[optPBE-vdW] Ti₂W₇ in P-3m1: formation energy = -0.09 eV/atom